crystal & space group & case & theory & remark & result \\
\hline
AgMgY & P-62m & r2SCAN-optimized geometry & LAK & - & product of bulk resistivity and electron mean free path for current along a, with constant mean free path 20.5 ×10⁻¹⁶ Ω m²; (ρ₀λ)_c, constant mean free path 8.92 ×10⁻¹⁶ Ω m²; constant-mean-free-path ρλ (harmonic mean over the three principal axes) 14.3 ×10⁻¹⁶ Ω m² \\
displacement of 3 H2O from aqueous [Al(H2O)6]³⁺ by one C6H8N3O2⁻ anion to form [Al(C6H8N3O2)(H2O)3]²⁺ & - & ligand, in any protonation state: L-histidinate & PBE0-D3(BJ)/SMD//B3LYP-D4 with no outer waters & the same calculation in ωB97M-V/SMD missed its lab check; the method's mean absolute error on like measurements is 8.8 log units & log stability constant (log₁₀ K) at 25 °C 27.5 \\
CH2CHCCH on the Ni/Si-terminated NiSi(010) surface (b < a < c setting) & - & - & rev-vdW-DF2 & - & shortest C–Si bond length between adsorbate and surface 1.86 angstrom; shortest C–Ni bond length between adsorbate and surface 2.12 angstrom; internal C-H bond length of the adsorbate 1.10 angstrom; longest C-C bond length in the adsorbate 1.50 angstrom \\
Rh & Fm-3m & Pd replacing Rh at the coherent twin interface with (111) twin plane & RPBE on r2SCAN geometries & not checked against measurements & ΔE_seg (site adjacent to the fault plane, nearest position, negative = segregation favored) -0.017 eV \\
orthorhombic antipolar HfO2 (space group No. 61, Pbca) containing silicon on 6.25% of its cation sites & - & in-plane lattice fixed to the polar phase's (001) plane at -2% biaxial strain, most stable orientation of this phase, one Hf30Si2O64 special quasirandom structure & r2SCAN+rVV10 & - & cell volume divided by the number of cation sites 32.07 Å^3; average in-plane normal stress, (σ1 + σ2)/2, tension positive -4.7 GPa \\
zinc-blende AlAs & F-43m & Si on As's site & r²SCAN & - & number of unpaired electrons in the 0 charge state 1; number of unpaired electrons in the -1 charge state 0.0 \\
ZnGaInO4 & P2/m & P-on-O substitution, Ga and Zn ordered in rows, charge 0, spin 1/2, on the O site with 2 Ga and 2 Zn at a mean 2.03 Å, about Cs symmetry, nucleus: O with 2 Ga at 1.86 to 1.87 Å and 1 Zn at 2.04 Å, 2.96 Å from the atom with the most spin & HSE06 & this charge is never the stable one & ¹⁷O HFC principal value Aii (lowest in magnitude) -23.3 MHz; intermediate-magnitude principal value of the ¹⁷O hyperfine tensor -23.5 MHz; ¹⁷O A-tensor eigenvalue of largest magnitude -42.6 MHz; core spin-polarisation contribution to A_iso(¹⁷O) 4.79 MHz \\
4H-SiC & P63mc & Ga on Si's site, 4H polytype, hexagonal (h) Si site, charge -1, no free-carrier scattering, averaged over directions & r2SCAN + T-matrix and Boltzmann transport & this method missed its lab check on dopants that give free carriers; the defect's scattering is probably a little low & defect concentration for a 10% reduction in lattice thermal conductivity at 300 K 4.5e+18 cm^-3; defect concentration for a 50% reduction in lattice thermal conductivity at 300 K 1e+20 cm^-3 \\
OH-terminated a-Al2O3 (7.2 groups/nm²) following O–H* + Mo[N(CH3)2]4(g) → O–Mo[N(CH3)2]3* + HN(CH3)2(g) & - & reaction Mo(NMe2)3* + H2 → MoH(NMe2)2* + HNMe2, in-plane cell area 1.11 nm² & ωB97M-V//r2SCAN+rVV10 & not checked against measurements; a structure isn't fully relaxed; one patch of a glass that a learned potential made; the precursor's own reaction is doubtful; the slab has a lower form & reaction energy to the fully separated products, referenced to the separated reactants 0.89 eV \\
an isolated pair of neutral Be and Te atoms & - & lowest electronic state found, relative to the separate atoms & scalar-relativistic CCSD(T) & not checked against measurements & pair interaction energy at an interatomic distance of 1.5 Å 4.042 eV; pair interaction energy at an interatomic distance of 1.6 Å 1.527 eV; pair interaction energy at an interatomic distance of 1.8 Å -1.158 eV; pair interaction energy at an interatomic distance of 2 Å -1.993 eV \\
ZrSi2 & Cmcm & migration of a lattice Si atom into a neighboring V_Si site, jump distance 3.47 Å, (Δx, Δy, Δz) = (0, 0.2, -0.5) fractional, start: Si on 4c, dNN(Si-Si) = 2.39 Å, end: Si on 4c, dNN(Si-Si) = 2.60 Å & r²SCAN & not checked against measurements & migration energy Em 1.23 eV; reverse barrier height Eb(reverse) 1.68 eV \\
SiH3OC(CH3)(CHC(CH3)(O))* → acac* + SiH3* on Mo(111) & - & acac: acetylacetonate & rev-vdW-DF2 & not checked against measurements; a lower, chelated state may have been missed & ΔrE for separately adsorbed species -1.77 eV \\
Al/Sc-terminated Al3Sc(111) with one Sc atom 0.2 Å below the surface replaced by N & - & off-site relaxation of N & RPBE on rescaled rev-vdW-DF2 geometries & the same calculation in rev-vdW-DF2 missed its lab check on pure metals; run without spin, though it may be magnetic; metastable, as a structure with a displaced host atom lies lower & N-on-Sc defect formation energy E_f (chemical potentials: gas-phase NH3 − 3/2 H2 for N, elemental solid for Sc) 2.44 eV; segregation energy relative to the equivalent site 4.9 Å below the surface (negative if this site is favored) -0.26 eV \\
ZrO2:(Ge,Ti) in the polar Pca2₁ phase, on 3.12% and 3.12% of cation sites respectively & - & zero external stress, one Zr30GeTiO64 SQS supercell, one domain, index 1 for the long axis and 3 for the polar axis, pointing along P relative to fluorite & LDA & not checked against measurements & piezoelectric stress coefficient e33 -2.02 C/m2; piezoelectric stress coefficient e31 -1.88 C/m2; piezoelectric stress coefficient e32 -2.07 C/m2; piezoelectric stress coefficient e15 -0.33 C/m2; piezoelectric stress coefficient e24 0.94 C/m2 \\
β-Si3N4 & - & C at an interstitial site, μ_tot(q = +2) = 0 μB, μ_tot(q = +1) = 1 μB & HSE06 & other motions may carry the capture; such barriers missed their lab check, and real ones can be far lower & Marcus barrier height for electron trapping at the defect with charge +2 2.49 eV \\
an extra Cu atom in amorphous GeSe & - & charge 0, mean over cells & r²SCAN & a learned potential made the glass; charge or spin leaves the guest in some cells; an electronic state is unsure & Bader atomic charge of Cu at the migration starting point 0.32 e; total magnetic moment in the initial state of migration 1 μ_B; minimum Cu–neighbour separation at the beginning of the migration path 2.34 angstrom; strain energy of the glass in the initial state of migration 1.11 eV \\
gas-phase dissociative ionization e⁻ + ZnMe(NMe2) → ZnMe + NMe2⁺ + 2 e⁻ & - & - & CCSD(T)//ωB97X-D3(BJ) & not checked against measurements; a ground state's spin is unsure; the ion is taken intact, though it has a lower isomer & thermochemical reaction threshold ΔE(0 K) 12.13 eV \\
periodic (101) heterostructure of rutile-structured TiO2 and GeO2 & - & P21/c phase, 2/1 stacking of cation planes, no applied stress, in the undistorted rutile frame & PBEsol & not checked against measurements & lattice parameter along the a axis 4.535 angstrom; lattice parameter b 4.526 angstrom; lattice constant c 2.942 angstrom; cell volume per formula unit 30.19 Å^3; maximum lattice angle deviation from 90° 0.1 ° \\
α-cristobalite SiO2(101) slab terminated by single silanols at a coverage of 4.9 nm⁻² & - & bis(ethylcyclopentadienyl)ruthenium adsorbed on a full inhibitor layer of (dimethylamino)trimethylsilane (bound by SiMe3(NMe2) + H* → SiC3H9* + C2H7N; 2.5 per nm²), 1.63 nm² periodic slab, gas held at 10 Pa & transition-state theory on ωB97M-V//r2SCAN+rVV10 & not checked against measurements; with estimated vibrations & log10 of the equilibrium fractional coverage by the intact molecule at 250 °C, ignoring reactions -8.3 \\
Ni adatom on Al/Ni-terminated D513 Ni2Al3(01-11) & - & most stable termination, unreconstructed & r²SCAN & not checked against measurements; a lower form of the defect may exist; uses lower magnetic states in which it wasn't relaxed; this ideal face wouldn't be stable in equilibrium & harmonic TST attempt frequency for the [100] hop 7.1 THz; absolute value of the imaginary vibrational frequency at the transition state, along [100] 2.6 THz \\
amorphous gallium zinc oxide with an atomic Ga:Zn ratio of 5:1 & - & O atom (bonded to 3 Ga and 1 Zn at 1.84 to 2.29 Å), no defects, quench #2 & LAK on r2SCAN geometries & such values missed their lab check; a learned potential made the glass; the sign means little, as η is near 1 & C_Q(¹⁷O) 3.44 MHz \\
Ta & Im-3m & Mg on Ta's site & PBEsol & this method missed its lab check & formation energy relative to the unstrained crystal at -1.5% hydrostatic volume strain 26 meV; formation energy relative to the unstrained crystal at +1.5% hydrostatic volume strain -34 meV; change in defect formation energy at -2% biaxial strain in the (110) plane 10 meV; change in defect formation energy at +2% biaxial strain in the (110) plane -59 meV; ΔE^f (σ ∥ [100], ε = -1%) 2 meV; ΔE^f (σ ∥ [100], ε = +1%) -8 meV \\
Si–C bond cleavage in Si(OH)3-CH2SiH3 (SiC or SiCO cluster model) via acid hydrolysis with H3O⁺ in water & - & 1 further explicit water, etchant at 1 mol/L, dissociative path & ωB97M-V/SMD//B3LYP-D4 & this method missed its lab check; the change with temperature is unreliable; with so few waters the separated reactants lie too high, so the etchant seems too reactive & ΔG‡(80 °C, largest rise from reactants or any earlier minimum) 160.9 kJ/mol; log10 k (Eyring, per bond, k in s⁻¹, 80 °C, 1 M etchant) -10.9; ΔG‡(160 °C, largest rise from reactants or any earlier minimum) 173.6 kJ/mol; log10 k (Eyring, per bond, k in s⁻¹, 160 °C, 1 M etchant) -8.0 \\
the reaction N2H4* → NH2NH* + H* on Ru(0001) precovered with 1.9 (EtCp) per nm² & - & 1.59 nm² cell & optB88-vdW//rev-vdW-DF2 & not checked against measurements & ΔrE for separately adsorbed species -0.91 eV \\
La-doped polar orthorhombic Hf0.5Zr0.5O2 (Pca2₁) with La on 12.5% of cation sites and charge-compensating vacancies on 3.12% of O sites & - & (001) layer biaxially strained by 0%, one Hf14Zr14La4O62 quasirandom cell, no configurational averaging & r²SCAN & not checked against measurements & cell parameter a 5.308 angstrom; lattice constant b 5.125 angstrom; c 5.173 angstrom \\
Pca2_1 Hf0.5Zr0.5O2 (100) slab in vacuum (6 cation layers) & - & Ps along c, interleaved Hf and Zr atomic layers, double-sided H2O adsorption, 1 per side per 26 Å² cell & one-shot HSE06 on r2SCAN+rVV10 orbitals and geometries & not checked against measurements & E_form from bulk monoclinic P21/c and free molecular H2O at 0 K 170.7 meV per cation; E_rel of the parent crystal (reference: bulk monoclinic P21/c) 66.1 meV per cation \\
amorphous multicomponent oxide with In, Ga and Zn cations in a mole ratio of 1:1:4 & - & Zn atom (bonded to 4 O; 2.46 Å from the defect) at interstitial H (charge -1; as H on metal; nearest metals Ga at 1.5 Å, In at 2.3 Å, Zn at 2.5 Å, Zn at 2.5 Å and Zn at 3.1 Å) & HSE06 on r2SCAN geometries & such values missed their lab check; a learned potential made the glass; usually not the lowest form at this charge; includes a lasting rearrangement of the glass & nuclear quadrupole coupling constant C_Q of ⁶⁷Zn 27.8 MHz \\
amorphous multicomponent oxide with In, Ga and Zn cations in a mole ratio of 5:1:6 & - & O atom (neighbours Zn at 1.97 Å (which has 4 O), Zn at 2.02 Å (4 O), In at 2.11 Å (5 O), Zn at 2.12 Å (5 O)), undefected host, quenched structure no. 1, broadening width 1 eV, energies corrected to reproduce the experimental peak in ZnO & r2SCAN with half a core hole & not checked against measurements; a learned potential made the glass & oxygen K-edge photoabsorption cross section at peak 1 of 3 1.05 Mb; absolute height of the 2nd of 3 peaks in the oxygen K-edge absorption spectrum 1.02 Mb; absolute height of the 3rd of 3 oxygen K-edge absorption peaks 0.80 Mb \\
gas-phase reaction In(nacnac) → In + nacnac & - & nacnac: N,N'-dimethyl-2,4-pentanediiminato & a collision-limit estimate on CCSD(T)//PBE0-D3(BJ) & not checked against measurements; spin-orbit coupling is treated only roughly & upper-limit estimate of log10(k∞ / s⁻¹) at T = 200 °C -18.3; upper-limit estimate of log10(k∞ / s⁻¹) at T = 300 °C -12.1; upper-limit estimate of log10(k∞ / s⁻¹) at T = 400 °C -7.6 \\
SiHN(CH3)2 on Si-terminated NiSi2(111) & - & - & optB88-vdW//rev-vdW-DF2 & the same calculation in rev-vdW-DF2 missed its lab check & formation energy ΔEf with respect to gaseous CH4, NH3, SiH4 and H2 0.72 eV \\
wurtzite-type AlN doped with titanium on 4.17% of the cation sites and carbon on 4.17% of the anion sites & - & zero stress, one Al46Ti2C2N46 SQS supercell, coherent switching path through the planar layered-hexagonal structure & r2SCAN+rVV10 & this method missed its lab check; real films switch at far lower fields & intrinsic Ec from the steepest slope of the path (forward) 28.1 MV/cm; Ec (intrinsic, max. path slope, backward) 25.9 MV/cm \\
amorphous multicomponent oxide with In, Ga and Zn cations in a mole ratio of 2:1:2 & - & In atom (bonded to 5 O; 3.25 Å from the defect) at interstitial H (charge -1; as a hydroxyl; nearest metals Zn at 2.3 Å, Zn at 2.4 Å, In at 2.5 Å, In at 2.7 Å and In at 3.3 Å) & r²SCAN & not checked against measurements; a learned potential made the glass; metals trap two of the electrons, and in HSE06 such forms are almost never as stable as charge +1; includes a lasting rearrangement of the glass; without the cell's charged background, about 0.2 eV higher per unit of positive charge; with the core hole its sign may differ & initial-state chemical shift of the In 1s binding energy from its mean in the defect-free film -0.23 eV; initial-state In 1s core-level shift (CLS) from the same atom's binding energy in the pristine structure -0.50 eV \\